CSi3(11-20) surface (P3m1), 10.1 Å film by LDA → mean density of states in a window of roughly ±0.2 eV centred on EF 0.168 states/eV per atom
ordered In0.6Al0.4As(11-20) surface (R3m), 6.3 Å film by r²SCAN+rVV10 → E_vac − E_CBM 4.64 eV